Experiment gives BiO(IO3) (Pca21) an optical gap of 3.27 eV (indirect, hydrothermal photocatalyst powder, UV-vis diffuse reflectance Tauc).
Task: estimate the G₀W₀@r2SCAN result for bismuth oxyiodate (BiO(IO₃)) (Pca2₁).
Answer: bandgap calculated with G0W0 3.97 eV

Task: estimate the G₀W₀@r2SCAN result for TmMgScCS2 (P3m1) (against: TiO2) (remark: 4f levels left out).
Answer: bandgap calculated with G0W0 1.42 eV

Task: estimate the G₀W₀@r2SCAN result for V₂W₃O₁₄ (P1).
Answer: bandgap calculated with G0W0 3.05 eV

Q: What does G₀W₀@r2SCAN give for Ba₄Ti₁₁O₂₆ (P1)?
A: The bandgap calculated with G0W0 is 4.50 eV.

Q: What does G₀W₀@r2SCAN give for dolomite-type SrSn(BO₃)₂?
A: The bandgap calculated with G0W0 is 7.02 eV.

Q: What does G₀W₀@r2SCAN give for Ba2(PO4)I (P21/c)?
A: The bandgap calculated with G0W0 is 6.85 eV.

Task: estimate the G₀W₀@r2SCAN result for RbPb₂I₄Br (C2/m).
Answer: bandgap calculated with G0W0 3.43 eV

Q: What does G₀W₀@r2SCAN give for Ba₃AlHO₄ (Pnma)?
A: The bandgap calculated with G0W0 is 6.33 eV.

Q: What does G₀W₀@r2SCAN give for RaBa(O₂)₂ (Pnma)?
A: The bandgap calculated with G0W0 is 5.38 eV.

Task: estimate the G₀W₀@r2SCAN result for RbLaSi₂Te₂O₁₂ (P3̄).
Answer: bandgap calculated with G0W0 6.58 eV

Task: estimate the G₀W₀@r2SCAN result for CaPb₂MgTe₂O₁₂ (Cmm2).
Answer: bandgap calculated with G0W0 2.10 eV

Q: What does G₀W₀@r2SCAN give for Ba₂BeSiO₂N₂ (C2)?
A: The bandgap calculated with G0W0 is 4.76 eV.

Task: estimate the G₀W₀@r2SCAN result for TiSnWO₇ (P2₁/c).
Answer: bandgap calculated with G0W0 3.04 eV

Task: estimate the G₀W₀@r2SCAN result for Cs₄Na₃CaSbTe₃ (C2/m).
Answer: bandgap calculated with G0W0 2.67 eV

Task: estimate the G₀W₀@r2SCAN result for α-lanthanum metaborate.
Answer: bandgap calculated with G0W0 8.83 eV

Q: What does G₀W₀@r2SCAN give for NaLi₂SF (I4/mcm)?
A: The bandgap calculated with G0W0 is 6.19 eV.

Q: What does G₀W₀@r2SCAN give for Y2O2(CO3) (C2/c)?
A: The bandgap calculated with G0W0 is 7.05 eV.

Task: estimate the G₀W₀@r2SCAN result for In₄Ga₃O₉(AsO₄) (R3̄).
Answer: bandgap calculated with G0W0 3.91 eV

Task: estimate the G₀W₀@r2SCAN result for La₄Y₂O₉ (C2/m).
Answer: bandgap calculated with G0W0 5.70 eV

Task: estimate the G₀W₀@r2SCAN result for PbCr₂Sn₃O₈(PO₄)₄ (P1).
Answer: bandgap calculated with G0W0 4.78 eV

Task: estimate the G₀W₀@r2SCAN result for Tm₂Pt₂O₇ (Fd3̄m) (remark: 4f levels left out).
Answer: bandgap calculated with G0W0 3.29 eV

Q: What does G₀W₀@r2SCAN give for Li4Zn2GaSbS8 (C2)?
A: The bandgap calculated with G0W0 is 3.06 eV.

Task: estimate the G₀W₀@r2SCAN result for SnVO₃(PO₄) (P1̄).
Answer: bandgap calculated with G0W0 6.20 eV

Q: What does G₀W₀@r2SCAN give for strontium selenite (SrSeO₃) (Pnma)?
A: The bandgap calculated with G0W0 is 6.90 eV.